Formula	Symmetry	Case	Functional	Remark	Mean distance from the Cd site to its first shell of neighbours [Å]
Fe2Y4Cd3	#10	-	r²SCAN	-	3.397
Cd3GeO4	#1	cell parameters taken from Hg3GeO4	r²SCAN	doubtful: a label or description may not fit the structure that was computed	2.149
Cd8Te3Se5	#8	-	rVV10	-	2.901
Cd3N2	#12	-	r²SCAN	-	2.438
CdSr2GeN	#11	-	GGA-PBEsol	-	2.163